PBEsol (partly with r2SCAN force constants) + T-matrix and Boltzmann transport predicts that Ga-site Y in alpha-Ga₂O₃ (space group R-3c) (neutral defects, 1 × 10²⁰ cm⁻³, directionally averaged) (remark: the same calculation in r2SCAN missed its lab check) has a LTC at room temperature with a 20 nm boundary MFP of 5.30 W/(m·K), a LTC at room temperature with a 100 nm boundary MFP of 7.86 W/(m·K) and a LTC at room temperature with a 1000 nm boundary MFP of 11.3 W/(m·K).
PBEsol (partly with r2SCAN force constants) + T-matrix and Boltzmann transport gives interstitial Al in wurtzite GaN (space group P63mc) (charge +3, no free-carrier scattering, averaged over directions) (remark: the same calculation in r2SCAN missed its lab check on dopants that give free carriers; the defect's scattering is probably a little low) a phonon thermal conductivity at room temperature and a defect density of 1 × 10¹⁷ cm⁻³ of 223 W/(m·K), a phonon thermal conductivity at room temperature and a defect density of 1 × 10¹⁸ cm⁻³ of 214 W/(m·K), a κ_L at room temperature with 1 × 10¹⁹ defects/cm³ of 162 W/(m·K) and a 300 K lattice thermal conductivity at a defect density of 1E20 cm-3 of 72.8 W/(m·K).
r2SCAN + T-matrix and Boltzmann transport predicts that Ga-site Fe in ZnInGaO₄ (zinc indium gallium oxide) (space group R3m) (ordered model, q = 0, 5 unpaired e⁻, defect density 1e20 cm⁻³, orientational average) (remark: this method missed its lab check; leaves out scattering by the defect's spin or reorientation; the real, disordered material conducts heat much less well) has a phonon thermal conductivity at room temperature with the defect's mass mismatch but unchanged force constants of 24.7 W/(m·K) and a lattice thermal conductivity at room temperature with defect scattering from force-constant changes only of 24.6 W/(m·K).
HSE06 (partly with r2SCAN force constants) + T-matrix and Boltzmann transport predicts that In-site Al in bixbyite In₂O₃ (In site with S₆ symmetry, charge state +2, free-carrier scattering neglected, defect concentration 1 × 10²⁰ cm⁻³) (remark: the same calculation in r2SCAN missed its lab check on dopants that give free carriers; the defect's scattering is probably a little low; rough, as an atom is too loosely held to be harmonic) has a LTC at room temperature with a 20 nm boundary MFP of 3.10 W/(m·K), a LTC at room temperature with a 100 nm boundary MFP of 4.31 W/(m·K) and a LTC at room temperature with a 1000 nm boundary MFP of 5.86 W/(m·K).